First-principles data

* Rb3YCl6 (R-3), at the lattice parameters of Rb3YBr6: PET-MAD-S 1.6 (machine-learned potential) (remark: without LO-TO splitting) highest optical phonon frequency at Γ 244 1/cm
* CdRhNiSn (F-43m): HSE (remark: without LO-TO splitting) highest optical phonon frequency at Γ 180 1/cm
* Bi2S2Te (I4/mmm): HISS (remark: without LO-TO splitting) highest optical phonon frequency at Γ 306 1/cm
* Y4Ru3In (P4/mmm): PET-OMat-S (machine-learned potential) (remark: without LO-TO splitting) highest optical phonon frequency at Γ 202 1/cm
* PbGe5Si2 (Pmm2): GGA-PBEsol (remark: without LO-TO splitting) highest optical phonon frequency at Γ 387 1/cm
* Pb6SSe5 (C2/m), (100) plane strained biaxially by -1%: PET-OMat-S (machine-learned potential) (remark: without LO-TO splitting) highest optical phonon frequency at Γ 161 1/cm
* Nb4W (I4/m): r²SCAN (remark: without LO-TO splitting) highest optical phonon frequency at Γ 221 1/cm
* ordered BeTe0.75Se0.25 (Amm2): AM05 (remark: without LO-TO splitting) highest optical phonon frequency at Γ 528 1/cm
* ordered In0.625Al0.375N (Cm): GGA-PBEsol (remark: without LO-TO splitting) highest optical phonon frequency at Γ 714 1/cm
* Sr2AgCd (Amm2), on the lattice of Sr2AgZn: r²SCAN (remark: without LO-TO splitting) highest optical phonon frequency at Γ 134 1/cm
* Nb8Cr (I4/mmm): GGA-PBEsol (remark: without LO-TO splitting) highest optical phonon frequency at Γ 217 1/cm
* TiIn6 (Fm-3m): MACE-MPA-0 (machine-learned potential) (remark: without LO-TO splitting) highest optical phonon frequency at Γ 160 1/cm
* KAu2PSe4 (I222), at 3 GPa: SevenNet-l3i5 (machine-learned potential) (remark: doubtful: it relaxed to a cell whose proportions differ from the given one's by over 8%; without LO-TO splitting) highest optical phonon frequency at Γ 340 1/cm
* Ni3Si (Pm-3m): WC (remark: without LO-TO splitting) highest optical phonon frequency at Γ 333 1/cm
* MoIn2SbO8 (Cmmm): r²SCAN (remark: not the ground state; without LO-TO splitting) highest optical phonon frequency at Γ 785 1/cm
* SbBr3 (P-1): PBEsol+D3(BJ) (remark: doubtful; without LO-TO splitting) highest optical phonon frequency at Γ 213 1/cm